First-principles data

With r²SCAN, we obtain for orthorhombic MnPtZn$_{2}$ (space group Pmmn) an elastic constant C$_{11}$ of 254 GPa, an elastic constant C$_{12}$ of 97.3 GPa, an elastic constant C$_{13}$ of 82.3 GPa, an elastic constant C$_{22}$ of 231 GPa, an elastic constant C$_{23}$ of 112 GPa and an elastic constant C$_{33}$ of 200 GPa. With r²SCAN, we obtain for monoclinic SrMg$_{3}$Ag (space group P2$_{1}$/m) (remark: elastically unstable) an elastic constant C$_{11}$ of 57.4 GPa, an elastic constant C$_{12}$ of 17.8 GPa, an elastic constant C$_{13}$ of 25.9 GPa, an elastic constant C$_{22}$ of 53.0 GPa, an elastic constant C$_{23}$ of 25.1 GPa and an elastic constant C$_{33}$ of 64.7 GPa. With r2SCAN+rVV10, we obtain for Ag3AuTe2 (space group P-1) an elastic constant C$_{24}$ of -5.7 GPa, an elastic constant C$_{25}$ of 0.9 GPa, an elastic constant C$_{26}$ of 6.6 GPa, an elastic constant C$_{34}$ of -5.9 GPa, an elastic constant C$_{35}$ of 6.1 GPa and an elastic constant C$_{36}$ of -2.9 GPa. With r²SCAN, we obtain for tetragonal Mg$_{3}$CrRh$_{4}$ (space group P4/mmm) an elastic constant C$_{11}$ of 212 GPa, an elastic constant C$_{12}$ of 109 GPa, an elastic constant C$_{13}$ of 107 GPa, an elastic constant C$_{33}$ of 202 GPa, an elastic constant C$_{44}$ of 91.3 GPa and an elastic constant C$_{66}$ of 91.4 GPa. With r²SCAN, we obtain for CaSc2TiO6 (space group R3) an elastic constant C$_{15}$ of 14.2 GPa. With r²SCAN, we obtain for TbMoB4 (space group Pbam) an elastic constant C$_{11}$ of 495 GPa, an elastic constant C$_{12}$ of 81.2 GPa, an elastic constant C$_{13}$ of 103 GPa, an elastic constant C$_{22}$ of 490 GPa, an elastic constant C$_{23}$ of 112 GPa and an elastic constant C$_{33}$ of 424 GPa. Calculations on C14H16CdN2O6 (space group P21/c) with r2SCAN+rVV10 yield an elastic constant C$_{44}$ of 2.5 GPa, an elastic constant C$_{55}$ of 11.4 GPa, an elastic constant C$_{66}$ of 5.9 GPa, an elastic constant C$_{15}$ of 13.4 GPa, an elastic constant C$_{25}$ of 3.5 GPa and an elastic constant C$_{35}$ of 7.2 GPa. Calculations on monoclinic VPdAu (space group C2/c) with r²SCAN yield an elastic constant C$_{11}$ of 285 GPa, an elastic constant C$_{12}$ of 115 GPa, an elastic constant C$_{13}$ of 76.4 GPa, an elastic constant C$_{22}$ of 263 GPa, an elastic constant C$_{23}$ of 112 GPa and an elastic constant C$_{33}$ of 283 GPa. Calculations on orthorhombic V$_{2}$N (space group Pbcn) with r²SCAN yield an elastic constant C$_{11}$ of 455 GPa, an elastic constant C$_{12}$ of 192 GPa, an elastic constant C$_{13}$ of 198 GPa, an elastic constant C$_{22}$ of 501 GPa, an elastic constant C$_{23}$ of 167 GPa and an elastic constant C$_{33}$ of 489 GPa. With r²SCAN, we obtain for tetragonal La$_{5}$Mg$_{4}$In$_{4}$ (space group I4/m) (remark: elastically unstable) an elastic constant C$_{11}$ of 44.4 GPa, an elastic constant C$_{12}$ of 53.8 GPa, an elastic constant C$_{13}$ of 32.2 GPa, an elastic constant C$_{33}$ of 76.8 GPa, an elastic constant C$_{44}$ of 34.7 GPa and an elastic constant C$_{66}$ of 31.4 GPa. With r²SCAN, we obtain for orthorhombic CrRh$_{5}$Ga$_{4}$ (space group Pmmm) an elastic constant C$_{44}$ of 96.1 GPa, an elastic constant C$_{55}$ of 96.9 GPa and an elastic constant C$_{66}$ of 98.4 GPa. Calculations on rhombohedral Ca$_{3}$MnTa$_{3}$N$_{8}$ (space group R$\bar{3}$m) with r²SCAN yield an elastic constant C$_{11}$ of 406 GPa, an elastic constant C$_{12}$ of 86.0 GPa, an elastic constant C$_{13}$ of 87.1 GPa, an elastic constant C$_{33}$ of 340 GPa, an elastic constant C$_{44}$ of 116 GPa and an elastic constant C$_{14}$ of -25.0 GPa. Calculations on monoclinic V$_{2}$W$_{3}$Al (space group C2/m) with r²SCAN yield an elastic constant C$_{44}$ of 71.7 GPa, an elastic constant C$_{55}$ of 84.3 GPa, an elastic constant C$_{66}$ of 112 GPa, an elastic constant C$_{15}$ of 4.3 GPa, an elastic constant C$_{25}$ of -10.2 GPa and an elastic constant C$_{35}$ of -7.4 GPa. With r2SCAN+rVV10, we obtain for triclinic C$_{32}$H$_{26}$N$_{2}$O$_{2}$S$_{4}$ (space group P$\bar{1}$) an elastic constant C$_{44}$ of 5.3 GPa, an elastic constant C$_{55}$ of 6.2 GPa, an elastic constant C$_{66}$ of 6.4 GPa, an elastic constant C$_{14}$ of -1.0 GPa, an elastic constant C$_{15}$ of 1.4 GPa and an elastic constant C$_{16}$ of -4.7 GPa. With r2SCAN+rVV10, we obtain for monoclinic Cu$_{3}$Ga$_{3}$Te$_{4}$Se$_{2}$ (space group Cc) an elastic constant C$_{11}$ of 115 GPa, an elastic constant C$_{12}$ of 35.4 GPa, an elastic constant C$_{13}$ of 35.7 GPa, an elastic constant C$_{22}$ of 108 GPa, an elastic constant C$_{23}$ of 42.1 GPa and an elastic constant C$_{33}$ of 107 GPa. With r²SCAN, we obtain for monoclinic Co$_{5}$Ir$_{2}$ (space group C2/m) an elastic constant C$_{44}$ of 153 GPa, an elastic constant C$_{55}$ of 93.8 GPa, an elastic constant C$_{66}$ of 141 GPa, an elastic constant C$_{15}$ of -39.7 GPa, an elastic constant C$_{25}$ of -4.2 GPa and an elastic constant C$_{35}$ of 38.1 GPa. With r²SCAN, we obtain for orthorhombic BaMn$_{2}$O$_{4}$(O$_{2}$)$_{2}$ (space group Fddd) an elastic constant C$_{44}$ of 11.4 GPa, an elastic constant C$_{55}$ of 32.9 GPa and an elastic constant C$_{66}$ of 20.8 GPa. With r²SCAN, we obtain for orthorhombic Nb$_{2}$Co$_{3}$Ni$_{3}$ (space group Pmmm) an elastic constant C$_{44}$ of 149 GPa, an elastic constant C$_{55}$ of 147 GPa and an elastic constant C$_{66}$ of 135 GPa. With r2SCAN+rVV10, we obtain for triclinic InPS$_{4}$ (space group P$\bar{1}$) an elastic constant C$_{45}$ of 0.2 GPa, an elastic constant C$_{46}$ of -2.0 GPa and an elastic constant C$_{56}$ of 4.1 GPa. Calculations on orthorhombic ordered Mg$_{0.5}$Zn$_{2.5}$Pt (space group Immm) with r²SCAN (remark: elastically unstable) yield an elastic constant C$_{11}$ of 170 GPa, an elastic constant C$_{12}$ of 68.2 GPa, an elastic constant C$_{13}$ of 92.4 GPa, an elastic constant C$_{22}$ of 209 GPa, an elastic constant C$_{23}$ of 28.8 GPa and an elastic constant C$_{33}$ of 175 GPa. Calculations on AuInZrTe3 (space group P21/m) with r2SCAN+rVV10 yield an elastic constant C$_{46}$ of -0.5 GPa. With r²SCAN, we obtain for orthorhombic BaSrPdF$_{6}$ (space group Aea2) an elastic constant C$_{44}$ of 20.7 GPa, an elastic constant C$_{55}$ of 20.1 GPa and an elastic constant C$_{66}$ of 27.4 GPa. With r²SCAN, we obtain for Li2Ag3PuO6 (space group C2/m) an elastic constant C$_{11}$ of 103 GPa, an elastic constant C$_{12}$ of 41.0 GPa, an elastic constant C$_{13}$ of 39.7 GPa, an elastic constant C$_{22}$ of 105 GPa, an elastic constant C$_{23}$ of 38.3 GPa and an elastic constant C$_{33}$ of 323 GPa. With r2SCAN+rVV10, we obtain for triclinic C$_{4}$H$_{4}$O$_{5}$N (space group P$\bar{1}$) an elastic constant C$_{44}$ of 14.4 GPa, an elastic constant C$_{55}$ of 12.8 GPa, an elastic constant C$_{66}$ of 21.4 GPa, an elastic constant C$_{14}$ of -4.1 GPa, an elastic constant C$_{15}$ of 0.4 GPa and an elastic constant C$_{16}$ of -12.9 GPa. With r2SCAN+rVV10, we obtain for monoclinic Ba$_{2}$SiSe$_{3}$S (space group P2$_{1}$/m) an elastic constant C$_{44}$ of 21.7 GPa, an elastic constant C$_{55}$ of 21.0 GPa, an elastic constant C$_{66}$ of 6.9 GPa, an elastic constant C$_{15}$ of -16.5 GPa, an elastic constant C$_{25}$ of 2.3 GPa and an elastic constant C$_{35}$ of -0.3 GPa. With r²SCAN, we obtain for tetragonal Sr$_{2}$Cu$_{3}$AgP$_{4}$ (space group P$\bar{4}$m2) an elastic constant C$_{11}$ of 122 GPa, an elastic constant C$_{12}$ of 74.0 GPa, an elastic constant C$_{13}$ of 69.1 GPa, an elastic constant C$_{33}$ of 138 GPa, an elastic constant C$_{44}$ of 52.5 GPa and an elastic constant C$_{66}$ of 32.0 GPa. With r²SCAN, we obtain for orthorhombic CaCu$_{2}$Ga$_{5}$ (space group Immm) an elastic constant C$_{11}$ of 134 GPa, an elastic constant C$_{12}$ of 51.8 GPa, an elastic constant C$_{13}$ of 30.7 GPa, an elastic constant C$_{22}$ of 158 GPa, an elastic constant C$_{23}$ of 58.0 GPa and an elastic constant C$_{33}$ of 136 GPa. With r2SCAN+rVV10, we obtain for monoclinic TiAsSe$_{4}$ (space group C2/m) an elastic constant C$_{11}$ of 32.7 GPa, an elastic constant C$_{12}$ of 27.6 GPa, an elastic constant C$_{13}$ of 28.6 GPa, an elastic constant C$_{22}$ of 90.8 GPa, an elastic constant C$_{23}$ of 28.5 GPa and an elastic constant C$_{33}$ of 93.1 GPa. With r²SCAN, we obtain for Y2Zr2O7 (space group C2/m) an elastic constant C$_{44}$ of 12.6 GPa, an elastic constant C$_{55}$ of 47.6 GPa, an elastic constant C$_{66}$ of 39.9 GPa, an elastic constant C$_{15}$ of -15.8 GPa, an elastic constant C$_{25}$ of 31.8 GPa and an elastic constant C$_{35}$ of 4.0 GPa. Calculations on rhombohedral YIn$_{3}$Te$_{4}$ (space group R$\bar{3}$m) with r2SCAN+rVV10 yield an elastic constant C$_{11}$ of 61.2 GPa, an elastic constant C$_{12}$ of 23.5 GPa, an elastic constant C$_{13}$ of 28.3 GPa, an elastic constant C$_{33}$ of 52.7 GPa, an elastic constant C$_{44}$ of 20.3 GPa and an elastic constant C$_{14}$ of -8.0 GPa. Calculations on monoclinic Mg$_{17}$PtAl$_{11}$ (space group Cm) with r²SCAN yield an elastic constant C$_{11}$ of 108 GPa, an elastic constant C$_{12}$ of 30.8 GPa, an elastic constant C$_{13}$ of 36.4 GPa, an elastic constant C$_{22}$ of 90.2 GPa, an elastic constant C$_{23}$ of 52.5 GPa and an elastic constant C$_{33}$ of 84.8 GPa. Calculations on tetragonal ordered Mg$_{0.5}$Cd$_{0.5}$GeP$_{2}$ (space group I$\bar{4}$) with r²SCAN yield an elastic constant C$_{16}$ of -0.9 GPa.